Computed values

At the r²SCAN level, ZnO in the wurtzite structure with 2.08% of its O atoms removed without charge compensation (Zn48O47 cell at zero stress, uniform ferroelectric switching through the h-BN-like structure) (remark: the same calculation in r2SCAN+rVV10 missed its lab check; real films switch at far lower fields) shows a homogeneous-switching coercive field from the path's steepest slope, forward of 19.6 MV/cm and a backward-switching intrinsic Ec, from the steepest gradient of the energy–polarization path of 19.6 MV/cm.

According to RPBE, a single Ru adatom on Mo(110) with Si in a quarter of its top layer (remark: not checked against measurements; the added element's arrangement is assumed) has an Ea for hopping along the fast-diffusion direction of 0.874 eV and an Ea (exchange mechanism, adatom with surface atom) of 0.785 eV.

At the r2SCAN+rVV10 level, an O atom (in C3H9HfO3; bonded to C and Hf; accepting an H bond from O; one of 3 alike) of the adsorbed product of the step O-H* + Hf(OMe)4 → O-Hf(OMe)3* + MeOH on (101)-oriented α-cristobalite SiO2 with a single-silanol surface concentration of 4.9 × 10¹⁴ cm⁻² (adsorbate coverage of 0.61 per nm²) (remark: the product may have lower forms) shows an oxygen–carbon bond length of 1.42 Å, an oxygen–hafnium bond length of 2.03 Å, a length of the hydrogen bond accepted from oxygen, measured between H and the acceptor of 1.80 Å and a vertical position with respect to the top non-H surface atom prior to adsorption of 1.4 Å.

According to ωB97M-V//ωB97X-D3(BJ), the gas-phase abstraction Si(CH3)3(N(CH3)2) + CH3 → Si(CH2)(CH3)2(N(CH3)2) + CH4 (remark: this method missed its lab check on activation energies) has a doublet TS enthalpy relative to isolated reactants (T = 298 K) of 50.2 kJ mol⁻¹.